## Cu2ScLuO2S2 [P4mm]
HSE06 hybrid DFT results
ρ_calc: 6.449 g/cc
average nearest-neighbor distance ⟨d_NN⟩: 2.247 Å
a-axis lattice constant: 3.699 Å
c: 8.338 Å
mean distance d_avg of the 4 nearest atoms from the S site: 2.406 Å

## Ti2HfNi [P4/mmm]
DFT (PBEsol) results
ρ_calc: 8.705 g/cc
average nearest-neighbor distance ⟨d_NN⟩: 2.679 Å
a-axis lattice constant: 3.024 Å
c: 6.945 Å
mean distance d_avg of the 14 nearest atoms from the Hf site: 3.034 Å

## TiZn3 [P4/mmm]
r2SCAN meta-GGA results
ρ_calc: 6.978 g/cc
average nearest-neighbor distance ⟨d_NN⟩: 2.665 Å
a-axis lattice constant: 2.844 Å
c: 7.180 Å
mean distance d_avg of the 12 nearest atoms from the Ti site: 2.787 Å

## vacancy-ordered double perovskite SnCs2Cl6
r2SCAN meta-GGA results
ρ_calc: 3.469 g/cc
average nearest-neighbor distance ⟨d_NN⟩: 2.731 Å
a-axis lattice constant: 10.46 Å
mean distance d_avg of the 6 nearest atoms from the Sn site: 2.454 Å
experimental value: a = 10.35 Å (K2PtCl6 type)

## infinite-layer CuBaO2
r2SCAN meta-GGA results
ρ_calc: 6.414 g/cc
average nearest-neighbor distance ⟨d_NN⟩: 2.177 Å
a-axis lattice constant: 3.967 Å
c: 3.831 Å
mean distance d_avg of the 8 nearest atoms from the Ba site: 2.757 Å
experimental value: CuBaO2 (infinite-layer, P4/mmm): c = 4.08 Å (film, epitaxial on SrTiO3)

## rock-salt ScSe [Fm-3m], +2% biaxial strain in the (001) plane
r2SCAN meta-GGA results
ρ_calc: 4.882 g/cc
average nearest-neighbor distance ⟨d_NN⟩: 2.718 Å
smallest first-neighbour distance of scandium: 2.718 Å
longest Sc bond length in the first coordination shell: 2.785 Å
strain perpendicular to the (001) plane: -0.451 %

## ZnMg2O3 [Immm]
HSE06 hybrid DFT results
ρ_calc: 4.248 g/cc
average nearest-neighbor distance ⟨d_NN⟩: 1.921 Å
a-axis lattice constant: 2.925 Å
cell length b: 3.529 Å
c: 12.27 Å
mean distance d_avg of the 7 nearest atoms from the Mg site: 2.311 Å

## Y3PtAl3Sn2 [P-62m]
r2SCAN meta-GGA results
ρ_calc: 6.563 g/cc
average nearest-neighbor distance ⟨d_NN⟩: 2.809 Å
a-axis lattice constant: 7.261 Å
c: 4.323 Å
mean distance d_avg of the 9 nearest atoms from the Pt site: 2.759 Å

## K2SeSO8 [P1]
r2SCAN meta-GGA results
ρ_calc: 2.717 g/cc
average nearest-neighbor distance ⟨d_NN⟩: 1.713 Å
a-axis lattice constant: 5.177 Å
c: 7.068 Å
mean S–neighbor distance (3 nearest neighbors): 1.447 Å
mean Se–neighbor distance (3 nearest neighbors): 1.615 Å

## Mg3PI3 [Pm]
r2SCAN meta-GGA results
ρ_calc: 3.315 g/cc
average nearest-neighbor distance ⟨d_NN⟩: 2.609 Å
a-axis lattice constant: 7.205 Å
cell length b: 4.384 Å
c: 7.685 Å
β (conventional cell): 90.09 deg

## SnGePb [P3m1]
DFT (PBEsol) results
ρ_calc: 6.808 g/cc
average nearest-neighbor distance ⟨d_NN⟩: 2.720 Å
a-axis lattice constant: 4.453 Å
c: 22.64 Å
mean distance d_avg of the 4 nearest atoms from the Pb site: 2.861 Å

## Ni9Mo2Ti [Fmmm]
r2SCAN meta-GGA results
ρ_calc: 9.230 g/cc
average nearest-neighbor distance ⟨d_NN⟩: 2.502 Å
a-axis lattice constant: 5.012 Å
cell length b: 7.313 Å
c: 15.08 Å
mean distance d_avg of the 12 nearest atoms from the Ni site: 2.535 Å

## RuFrF6 [R-3]
DFT (PBEsol) results
ρ_calc: 4.779 g/cc
average nearest-neighbor distance ⟨d_NN⟩: 2.035 Å
average distance between each F atom and its closest neighbour: 1.869 Å

## Al2ScYGe2 [Pm]
r2SCAN meta-GGA results
ρ_calc: 4.817 g/cc
average nearest-neighbor distance ⟨d_NN⟩: 2.740 Å
mean Sc–neighbor distance (9 nearest neighbors): 2.992 Å
mean Y–neighbor distance (9 nearest neighbors): 3.029 Å

## Ba2GaSi5In2 [Amm2]
DFT (PBEsol) results
ρ_calc: 5.222 g/cc
average nearest-neighbor distance ⟨d_NN⟩: 2.744 Å
a-axis lattice constant: 6.743 Å
cell length b: 6.763 Å
c: 9.964 Å
mean Ga–neighbor distance (4 nearest neighbors): 2.614 Å

## Mg2Zn2SnSiO8 [C2/m]
r2SCAN meta-GGA results
ρ_calc: 5.126 g/cc
average nearest-neighbor distance ⟨d_NN⟩: 1.892 Å
a-axis lattice constant: 10.27 Å
cell length b: 5.877 Å
c: 5.966 Å
β (conventional cell): 125.2 deg

## Rh3Zn [I4/mmm]
r2SCAN meta-GGA results
ρ_calc: 11.43 g/cc
average nearest-neighbor distance ⟨d_NN⟩: 2.678 Å
a-axis lattice constant: 3.790 Å
c: 7.566 Å
mean distance d_avg of the 12 nearest atoms from the Zn site: 2.678 Å

## RbAlSe2 [I4/mcm]
DFT (PBEsol) results
ρ_calc: 4.115 g/cc
average nearest-neighbor distance ⟨d_NN⟩: 2.631 Å
a-axis lattice constant: 8.207 Å
c: 6.481 Å
mean distance d_avg of the 10 nearest atoms from the Rb site: 3.447 Å

## Al3IrCa [I4mm]
r2SCAN meta-GGA results
ρ_calc: 5.337 g/cc
average nearest-neighbor distance ⟨d_NN⟩: 2.596 Å
a-axis lattice constant: 4.219 Å
c: 10.95 Å
Al-site bond distance averaged over the first neighbor shell: 2.463 Å

## V2ScYO8 [I-4]
r2SCAN meta-GGA results
ρ_calc: 4.533 g/cc
average nearest-neighbor distance ⟨d_NN⟩: 1.816 Å
a-axis lattice constant: 4.941 Å
c: 10.91 Å
mean Sc–neighbor distance (8 nearest neighbors): 2.259 Å
mean Y–neighbor distance (8 nearest neighbors): 2.339 Å

## Sn3S2Se4 [P3m1]
r2SCAN+D3(BJ) results
ρ_calc: 5.396 g/cc
average nearest-neighbor distance ⟨d_NN⟩: 2.655 Å
a-axis lattice constant: 3.770 Å
c: 18.41 Å
mean distance d_avg of the 6 nearest atoms from the Sn site: 2.665 Å

## VMo2N3 [Amm2]
DFT (PBEsol) results
ρ_calc: 8.386 g/cc
average nearest-neighbor distance ⟨d_NN⟩: 2.113 Å
a-axis lattice constant: 2.755 Å
cell length b: 2.813 Å
c: 14.56 Å
mean distance d_avg of the 6 nearest atoms from the Mo site: 2.142 Å

## Sc2Si [P-3m1]
r2SCAN+D3(BJ) results
ρ_calc: 2.673 g/cc
average nearest-neighbor distance ⟨d_NN⟩: 2.634 Å
a-axis lattice constant: 3.753 Å
c: 6.009 Å
mean distance d_avg of the 6 nearest atoms from the Si site: 2.634 Å

## AlGa2NSb2 [Imm2]
r2SCAN meta-GGA results
ρ_calc: 5.529 g/cc
average nearest-neighbor distance ⟨d_NN⟩: 2.203 Å
a-axis lattice constant: 3.868 Å
cell length b: 11.94 Å
c: 5.513 Å
mean distance d_avg of the 4 nearest atoms from the N site: 2.034 Å